First-principles data

amorphous SiO2 with 4.1 OH per nm², band of the bend of OH bonded to Si (mixed with the Si-O stretch of OH bonded to Si; the lower in wavenumber of 2 such; one mode per cell) at the reacting site after the step O-H* + O-Hf(OH)3* → (O)2Hf(OH)2* + H2O (earlier: HfCl4 binds at O-H and loses Cl as HCl, then H2O replaces the grafted group's Cl with OH, releasing HCl (three times)), 1.5 nm² cell
functional: DFT (PBEsol)
remark: not checked against measurements; one small patch, and a learned potential made the glass; the product may have lower forms; rough, from few k-points
IR intensity per cell summed over both in-plane directions: 1100 km/mol